Simulation summary

## iridium monosilicide (No. 62), V(Si) center
RPBE results
remark: the same calculation in r2SCAN missed its lab check on diffusion in compounds; the perfect crystal would probably distort at 0 K; the crystal distorts easily, so it may depend on the cell
migration energy along the b axis: 1.08 eV

## uncovered TiN(100) substrate, recoil ejection of N from the surface, 0.71 nm² slab at 0 K, outermost N with 5 bonds to substrate Ti, launched at 9.635 eV along the outward normal, single run
r2SCAN molecular dynamics results
local magnetic moment in the atomic spheres of the N at 4.76 fs: 0.00 Bohr magnetons
local magnetic moment in the atomic spheres of the N at 9.96 fs: 0.00 Bohr magnetons
local magnetic moment in the atomic spheres of the N at 14.99 fs: 0.00 Bohr magnetons
local magnetic moment in the atomic spheres of the N at 22.7 fs: 1.05 Bohr magnetons
local magnetic moment in the atomic spheres of the N at 33.5 fs: 1.45 Bohr magnetons
local magnetic moment in the atomic spheres of the N at 45.77 fs: 1.66 Bohr magnetons

## Si substituting for Ni at the coincidence interface of NiAl(110) with O-terminated α-quartz SiO2(0001), substituting for Ni 1.3 Å from the interface plane, one solute atom per 1.74 nm², matched at 15:8 surface cells, rotated by 30°, SiO2 strained by 2.9% and 0.8%
r2SCAN results
remark: not checked against measurements; an idealized interface, with no sites tried inside the SiO2; the partner has distorted
solute segregation energy, referenced to a substitutional site in bulk NiAl (negative values favour segregation): -2.83 eV

## SiGe (F-43m) with B on 0.926% of the Ge sites (2.2×10²⁰ cm⁻³), ordered alloy, periodic array of neutral dopants, at the undoped r2SCAN lattice, no spin-orbit coupling
TASK on r2SCAN geometries results
remark: not checked against measurements
impurity scattering potential for holes (rms matrix element times cell volume) at q = 0.38 Å⁻¹ and 0.14 eV from the valence band edge: 49 eV Å³

## nickel disilicide(331) (No. 225), outer planes as cut: Si/Si/Ni/Si at depths of 0.0/0.6/0.9/1.2 Å
r2SCAN+rVV10//rev-vdW-DF2 results
remark: not checked against measurements
electron work function: 5.1 eV
measured: NiSi2 (Fm-3m): work function = 5.03 eV

## third transition state in the aqueous cleavage of the Si-N bond of SiCl(OH)2-NHSiH3 (a cluster model of nitride with leftover Cl) by acid hydrolysis with H3O⁺, 3 further explicit waters, etchant at 1 mol/L, associative path; at this point: Si-N breaks
B3LYP-D4/C-PCM results
length of the Si–N bond to the leaving group: 2.666 Å
unsigned wavenumber of the imaginary mode: 114 cm⁻¹

## dried amorphous SiO2, with strained, exposed Si and 1.4 free OH per nm², reaction MoOCl4 → MoOCl2* + Cl* + Cl* (in which further bonds part too, opening one of the surface's Si-O bonds), 1.45 nm² cell, gas at 10 Pa
transition-state theory on rev-vdW-DF2//r2SCAN+rVV10 results
remark: this method missed its lab check on sticking probabilities; a lower path may exist; one patch of a glass that a learned potential made; the slab has a lower form; with estimated vibrations
log10 k_fwd (k_fwd in s⁻¹, adsorbed reactant) at 250 °C: 12.2

## bismuth atom replacing sulfur in a free-standing 1T-SnS₂ monolayer
dielectric-dependent range-separated hybrid r2SCAN results
remark: the same atoms are lower as another defect; such values missed their lab check
(+2/+1) CTL above the VBM: 0.78 eV
(+2/+1) CTL below the CBM: 2.81 eV
absolute (+2/+1) transition level (vacuum level = 0): -7.25 eV